{"formula": "alpha-SnO", "sg": "P4/nmm", "xc": "SevenNet-0 (machine-learned potential)", "remark": "doubtful: it includes the strain energy of another functional's geometry", "total energy with respect to the Cmc21 structure [meV/atom]": -111.3}